First-principles data

Calculations on an O atom (of a hydroxyl; neighbours Zn at 1.98 Å (which has 4 O), Zn at 1.99 Å (5 O), In at 2.13 Å (5 O); H at 1.030 Å; 1.03 Å from the defect) at interstitial H (charge +1; as a hydroxyl; nearest metals Zn at 2.4 Å, Zn at 2.5 Å, Zn at 2.6 Å, Ga at 2.6 Å and In at 2.6 Å) in amorphous phase of InGaZnO$_{4}$ (270 K/ps quench) with LAK on r²SCAN geometries (remark: such values missed their lab check; a learned potential made the glass) yield an electric quadrupole coupling constant C_Q of the O-17 nucleus of -3.05 MHz and a quadrupolar asymmetry parameter η$_{Q}$ of 0.14.